Simulation summary

| compound | case | method | remark | log10 k_fwd (s⁻¹) at 200 °C | log10 k_fwd (s⁻¹) at 300 °C | log10 k_fwd (s⁻¹) at 400 °C |
|---|---|---|---|---|---|---|
| reaction Ru(C6H6)(tmm)* → Ru(tmm)* + C6H6* on Ru(0001) precovered with 7.5 NH per nm² | 1.59 nm² cell, tmm: trimethylenemethane | harmonic transition-state theory on r2SCAN+rVV10//rev-vdW-DF2 | the same calculation in rev-vdW-DF2 missed its lab check on clean surfaces' barriers; the layer has a lower arrangement that the search missed; the path may rise further; only an estimate, as no saddle converged; may be too fast, as any rise to the separated fragments isn't counted | 1.6 | 3.5 | 4.9 |